{"formula": "bare Mo(110)", "case": "band of the antisymmetric deformation of CH3 bonded to Al and Mo (mixed with the antisymmetric deformation of CH3 bonded to Al; the higher in wavenumber of 2 such; one mode per cell) at the reacting site after the step AlMe3 → AlMe2* + Me*, 1.1 nm² cell", "xc": "PBEsol", "remark": "not checked against measurements; the product may have lower forms", "infrared intensity (per cell, field normal to the surface) [km/mol]": 1.9}
{"formula": "hydroxylated (001)-oriented monoclinic ZrO2 surface with 7.5 × 10¹⁴ bridging OH/cm²", "case": "band of the bend of OH bonded to two Zr (the highest in wavenumber of 3 such; 3 modes per cell) at the reacting site before the step O-H* + MoO2Cl2 → O-MoO2Cl* + HCl, simulation cell of 1.1 nm²", "xc": "r2SCAN+rVV10", "remark": "not checked against measurements", "infrared intensity (per cell, field normal to the surface) [km/mol]": 5.5}
{"formula": "α-cristobalite SiO2(101) slab bearing 4.9 single silanols (≡Si-OH) per square nanometer of surface", "case": "band of the bend of OH bonded to Si (mixed with the Si-O stretch of OH bonded to Si; motion of the slab's own bonds; the 2nd highest in wavenumber of 3 such; one mode per cell) at the reacting site before the step Hf-O-H* + HfCl4 → Hf-O-HfCl3* + HCl (earlier: HfCl4 binds at O-H and loses Cl as HCl, then H2O replaces the grafted group's Cl with OH, releasing HCl (three times)), simulation cell of 1.6 nm²", "xc": "PBEsol", "remark": "not checked against measurements", "infrared intensity (per cell, field normal to the surface) [km/mol]": 5.5}
{"formula": "(0001)-oriented α-Al2O3 with a hydroxylated surface (15.3 bridging OH sites/nm²)", "case": "band of the O-H stretch of hydrogen-bonded OH bonded to two Al (mixed with the O-H stretch of weakly hydrogen-bonded OH bonded to two Al; one mode per cell) at the reacting site after the step O-H* + SiH2Cl2 → O-SiH2Cl* + HCl, simulation cell of 1.4 nm²", "xc": "PBEsol", "remark": "not checked against measurements; the product may have lower forms", "infrared intensity (per cell, field normal to the surface) [km/mol]": 45}
{"formula": "β-Si3N4(0001) with 6.0 NH2 and 6.0 NH per nm²", "case": "band of the twist of CH2 bonded to C and Ru (mixed with the rock of CH2 bonded to C and Ru; the lower in wavenumber of 2 such; one mode per cell) at the reacting site after the step Ru(dmbd)(CO)3 → Ru(dmbd)(CO)2* + CO (dmbd = 2,3-dimethylbutadiene), 1.5 nm² cell", "xc": "PBEsol", "remark": "not checked against measurements; the product may have lower forms", "infrared intensity (per cell, field normal to the surface) [km/mol]": 6.6}
{"formula": "Si(110) surface with all other sites capped by H", "case": "band of the umbrella of CH3 bonded to Si (one mode per cell) at the reacting site after the step SiH3CH3(g) → SiH2CH3* + H* (at two bonded surface atoms (bare Ge and bare Ge)), simulation cell of 1.3 nm²", "xc": "PBEsol", "remark": "not checked against measurements; the product may have lower forms", "infrared intensity (per cell, field normal to the surface) [km/mol]": 4.2}
{"formula": "InGaZnO4 (amorphous, surface OH: 6.9 nm⁻²)", "case": "band of the rock of CH3 bonded to C (mixed with the rock of CH2 bonded to C and O; the 3rd highest in wavenumber of 3 such; 4 modes per cell) at the reacting site after the step O-H* + Si(OEt)4 → O-Si(OEt)3* + EtOH, simulation cell of 1.2 nm²", "xc": "PBEsol", "remark": "not checked against measurements; one small patch, and a learned potential made the glass; the product may have lower forms; rough, from few k-points", "infrared intensity (per cell, summed over both in-plane directions) [km/mol]": 160}
{"formula": "Si0.25Ge0.75(001)-2×1:H (termination intact outside the reaction site)", "case": "band of the antisymmetric Si-B stretch of BH2 bonded to two Si (mixed with the motion of the slab's own bonds; one mode per cell) at the reacting site after the step B2H6(g) → BH3* + BH3(g) (at the two atoms of one dimer (bare Si and bare Si)), simulation cell of 2.5 nm²", "xc": "PBEsol", "remark": "not checked against measurements; the product may have lower forms", "infrared intensity (per cell, field normal to the surface) [km/mol]": 0.2}